DFT results

formula & space group & case & experimental value & functional & remark & result \\
\hline
Al$_2$InO$_6$Sc & P$\bar{3}$m1 & at 8 GPa & - & r2SCAN & - & volume 10 Å³ per atom \\
Mg$_2$S$_5$Zn$_3$ & Imm2 & - & - & r2SCAN & - & lattice constant a 3.881 Å; lattice constant b 19.50 Å; lattice constant c 5.486 Å; density 3.239 g/cm³; mean distance to the nearest neighbour 2.356 Å; mean distance from Zn to its 4 nearest neighbours 2.347 Å \\
CoFeSi$_2$Sr & I$\bar{4}$m2 & (001)-plane biaxial strain: +1.5% & - & PET-OMat-S (machine-learned potential) & without LO-TO splitting & highest zone-center phonon 390 cm⁻¹ \\
HgZnSeS & Cc & - & - & MACE-MPA-0 (machine-learned potential) & - & volume 25 Å³ per atom \\
Ni2SnPbO6 & R3 & - & - & PBEsol & doubtful: two programs disagree under PBEsol & energy of mixing from NiSnO3 and NiPbO3 in the R-3 structure 65.57 meV/atom \\
Hf$_3$S$_2$SeTe$_3$ & R3 & - & - & r2SCAN+D3(BJ) & without LO-TO splitting & highest zone-center phonon 279 cm⁻¹ \\
manganese thiogallate & P$\bar{3}$m1 & - & - & r2SCAN+rVV10 & not the ground state & formation energy -1.0 eV per atom \\
ruthenium aluminide & P4/mmm & - & RuAl (Pm-3m): formation enthalpy -120 kJ/mol, or -0.64 eV/atom & PBEsol & - & formation energy -0.6 eV per atom \\
AcRb$_2$S$_4$Y & P2/m & - & - & r2SCAN+SOC & - & formation energy -2.2 eV per atom \\
CaO$_6$PtRh & P312 & - & - & r2SCAN+rVV10 & - & magnetic moment 0.3 μB per atom \\
Hf$_2$Te$_6$Ti & R$\bar{3}$ & - & - & mBEEF & - & density of states within about 0.2 eV of the Fermi level 0.332 states/eV per atom \\
BaSrAg4 & Immm & - & - & r2SCAN & - & density 6.436 g/cm³; mean distance to the nearest neighbour 3.001 Å; lattice constant a 4.796 Å; lattice constant b 8.327 Å; lattice constant c 8.481 Å; mean distance from the Ag site to its 3 nearest neighbours 2.774 Å \\